First-principles data

Within DFT-r2SCAN, a (11-20) slab of SrGaSiH (P3m1) (8.4 Å slab) is found to have an electron affinity χ of 3.3 eV.
Within r²SCAN+rVV10, a sheet of MoSTe (R3m) (1 layer) (remark: doubtful) is found to have an electron affinity χ of 4.9 eV.